Simulation summary

## Sc2CSe [P63/mmc], on the lattice of Y2CSe
HSE12s results
calculated minimum direct band gap: 1.675 eV